First-principles data

At the PBEsol level, the neutral F_i defect in orthorhombic RbKAl2F8 (#65) (24 atoms per supercell) shows a net spin magnetisation per cell of 1 Bohr magnetons and a largest local magnetic moment (spin contribution) of 0.541 Bohr magnetons.
At the revPBE+D3(BJ) level, the Hg_Ga defect (next to 1 Ga and 3 Se) in trigonal InGa3Te2Se2 (#156) (1 out of 12) (remark: doubtful: the moment doesn't fit the electron count, so bands are partly filled on this k-mesh) shows a net spin magnetisation per cell of 0.554 Bohr magnetons and a largest local magnetic moment (spin contribution) of 0.033 Bohr magnetons.
At the r2SCAN level, the In_Si defect (site 1 of 2) in tetragonal HfSnSi2O8 (#119) (dopant: In, 12.5%) shows a net spin magnetisation per cell of 0.998 Bohr magnetons and a largest local magnetic moment (spin contribution) of 0.098 Bohr magnetons.
At the PBE level, the neutral V_Zn defect in rhombohedral Mg4ZnO5 (#166) (40 atoms per supercell) shows a net spin magnetisation per cell of 1.998 Bohr magnetons and a largest local magnetic moment (spin contribution) of 0.205 Bohr magnetons.
At the vdW-DF2 level, F substituting for O in TiSiO4 (F-43m) (25% F) shows a net spin magnetisation per cell of 1 Bohr magnetons and a largest local magnetic moment (spin contribution) of 0.908 Bohr magnetons.
According to RPBE, a neutral Sb vacancy in Na3SbO3 (I-43m) (28-atom cell) has a net spin magnetisation per cell of 3 Bohr magnetons and a largest local magnetic moment (spin contribution) of 0.601 Bohr magnetons.
At the PBE level, Hf substituting for V in VF3 (R-3c) (12.5% Hf) shows a net spin magnetisation per cell of 15 Bohr magnetons and a largest local magnetic moment (spin contribution) of 2.018 Bohr magnetons.
According to PBE, the F_O defect (next to 1 Hf and 2 Ti) in tetragonal HfTiO4 (#119) (1 out of 20) (remark: doubtful) has a net spin magnetisation per cell of 0.111 Bohr magnetons and a largest local magnetic moment (spin contribution) of 0.023 Bohr magnetons.
According to r2SCAN, a substitutional vanadium impurity at the Ti site in rhombohedral SrTiO3 (#160) (dopant: V, 25%) (remark: doubtful) has a net spin magnetisation per cell of 1 Bohr magnetons.
At the WC level, the Ti_Sb defect (site 2 of 3) in a sheet of ScSb3Se2Te4 (1 out of 6) shows a net spin magnetisation per cell of 0.994 Bohr magnetons and a largest local magnetic moment (spin contribution) of 0.619 Bohr magnetons.
At the PBEsol+U level, the Mn_Cu defect (site 1 of 2) in tetragonal Cu2ZnGeSe4 (#82) (dopant: Mn, 25%) (remark: doubtful: the moment doesn't fit the electron count, so bands are partly filled on this k-mesh) shows a net spin magnetisation per cell of 4.268 Bohr magnetons and a largest local magnetic moment (spin contribution) of 4.299 Bohr magnetons.
According to LDA, the B_C defect (site 3 of 5) in rhombohedral PbSi4C5 (#160) (1 out of 15) (remark: doubtful) has a net spin magnetisation per cell of 0.117 Bohr magnetons and a largest local magnetic moment (spin contribution) of 0.029 Bohr magnetons.